Simulation summary

[r2SCAN on r2SCAN+rVV10 geometries] bare Cu(100), surface Cu atom (bonded to 8 Cu, and to O of the adsorbate; 0.1 Å above the adsorbate-free surface's top heavy atom) beside intact adsorbed H2O, coverage 0.99 per nm²: ground-state Bader charge of Cu = 0.16 e, final-state Bader charge of Cu, including the core-hole charge = 0.65 e
[r2SCAN on r2SCAN+rVV10 geometries] bare Cu2O(111), surface Cu atom (bonded to O, and to O of the adsorbate; 0.6 Å below the adsorbate-free surface's top heavy atom) beside intact adsorbed HCOOH, coverage 0.81 per nm² (remark: another termination may be more stable; the surface is metastable, as it has a lower form; partly dissociated, with a bond stretched by over 18%; includes a rearrangement of the slab): ground-state Bader charge of Cu = 0.58 e, final-state Bader charge of Cu, including the core-hole charge = 1.15 e